Calculated properties

r²SCAN+rVV10 predicts that an N atom (bonded to 4 Mo of the surface) of adsorbed atomic N on p(2×1)-O/Mo(110) (0.5 ML, threefold hollow) (coverage 0.89 × 10¹⁴ cm⁻²) has a smallest r(N–Mo) to a substrate atom of 1.95 Å, a maximum N–Mo bond distance to the substrate of 2.16 Å and a height relative to the topmost heavy atom of the surface before adsorption of -0.4 Å.